{"compound": "LaCuSTe", "space_group": "P21/c, No. 14", "system": "+1.5% (010) biaxial strain, out-of-plane dimension fixed", "method": "mBJ", "harmonic average of the effective mass of holes over crystal directions [m_0]": 0.529}